According to GGA-PBE, SrCaMn2Bi4 [P4mm, tetragonal] (uniaxial strain ∥ [100]: +2.4%) (remark: not the ground state) has a cell volume per atom of 29.1 Å³ per atom.